DFT results

formula; space group; system; method; remark; result
YGa6; P4/nbm; (101) surface; r2SCAN meta-GGA; -; surface energy 0.87 J/m²
rhombohedral MgZrO₃ (magnesium zirconate); #161; -; Boltzmann equation in the hybrid HSE06; -; "share of the lattice thermal conductivity that is tunnelling between modes in HSE06 at 300 K 3.72 %; ratio of the best direction's lattice thermal conductivity to the worst's at 300 K by the Boltzmann equation in HSE06 1.12; lattice thermal conductivity in its worst direction at 300 K by the Boltzmann equation in HSE06 9.89 W/(m K); mean width of the phonons, as a share of their frequency, in HSE06 at 300 K 1.6 %; mean lattice thermal conductivity at 300 K by the Boltzmann equation in HSE06 10.30 W/(m K)"
hexagonal CTeY₂; #194; -; r2SCAN meta-GGA; -; net magnetic moment 0.00 μB per atom
monoclinic AsN₃Si; #4; (111) face; r2SCAN meta-GGA; may be polar; surface energy 1.64 J/m²
monoclinic Li₂Se₃Sn; #9; -; r²SCAN+rVV10; -; "energy above competing phases -3 meV/atom; cohesive energy 3.41 eV/atom"
rhombohedral AlLu₃O₆; #148; -; r²SCAN, averaged at 300 K, over all directions; -; mean hole mass 2.99 mₑ
hexagonal AlCeNi₂; #194; -; r2SCAN meta-GGA; -; "density 7.07 g/cm³; energy above competing phases 41 meV/atom; cohesive energy 4.71 eV/atom; states at Fermi level 0.76 per eV per atom"
rhombohedral AlPSeZn; #160; (11-20) face; r2SCAN meta-GGA; -; ionization potential 5.98 eV